DFT results

According to OFR2, Nb3Al4C6 (R-3m) has a near-Fermi-level density of states (DOS, window half-width ≈ 0.4 eV) of 0.257 states/eV per atom.
According to r2SCAN, TaHf3SiGe (Aem2) has a near-Fermi-level density of states (DOS, window half-width ≈ 0.4 eV) of 0.385 states/eV per atom and an energy relative to the C2 ordering of -2.824 meV per atom.
At the PBEsol level, Al5CoRu5Ta (I-4m2) shows a near-Fermi-level density of states (DOS, window half-width ≈ 0.4 eV) of 0.587 states/eV per atom.
According to BEEF-vdW, CuCo5Ta6 (Immm) has a near-Fermi-level density of states (DOS, window half-width ≈ 0.4 eV) of 0.828 states/eV per atom, a spin polarisation of the electronic states near the Fermi level of 7.61 % and a maximum local spin moment of 1.398 Bohr magnetons.